{"compound": "hcp titanium(11-20) slab", "system": "10.3 Å film", "method": "GGA-PBE", "work function Φ [eV]": 3.20, "measured": "Ti (P63/mmc): work function 4.33 eV (approximate)"}
{"compound": "HfZrCN(11-20) slab", "space_group": "No. 156", "system": "8.0 Å film", "method": "GGA-PBE", "work function Φ [eV]": 3.51}
{"compound": "RuSeTe", "space_group": "Pmn21", "system": "(100) surface, 9.8 Å film", "method": "DFT-LDA", "work function Φ [eV]": 5.17}
{"compound": "Fe2O3", "space_group": "R-3c", "system": "(0001) surface, 6.6 Å film", "method": "DFT-LDA", "work function Φ [eV]": 4.61, "measured": "work function 5.4 eV (α, single crystal, (0001) face, polished and annealed)"}
{"compound": "CoCu2(001) slab", "space_group": "No. 139", "system": "16.8 Å film", "method": "GGA-PBE", "work function Φ [eV]": 4.56}
{"compound": "Hf4S4Te3Se", "system": "2D form", "method": "GGA-PBE", "work function Φ [eV]": 4.99}
{"compound": "Nb6AsP5(010) slab", "space_group": "No. 44", "system": "10.1 Å film", "method": "r2SCAN meta-GGA", "work function Φ [eV]": 4.63}
{"compound": "dinickel germanide(11-20) slab", "space_group": "No. 194", "system": "6.0 Å film", "method": "revPBE", "work function Φ [eV]": 4.49}
{"compound": "white tin (tin)", "system": "(110) surface, 4.2 Å film", "method": "GGA-PBE", "work function Φ [eV]": 4.38, "measured": "Sn (I41/amd): work function 4.38 eV (average of many determinations)"}
{"compound": "GST124", "system": "neutral Sb vacancy (site 1 of 2) in a sheet, 28-atom cell", "method": "GGA-PBE", "remark": "doubtful", "work function Φ [eV]": 5.16}
{"compound": "Ag2NiSn(100) slab", "space_group": "No. 31", "system": "9.1 Å film", "method": "PW91", "work function Φ [eV]": 4.53}
{"compound": "W2MoSi6(001) slab", "space_group": "No. 21", "system": "13.2 Å film", "method": "GGA-PBEsol", "work function Φ [eV]": 4.32}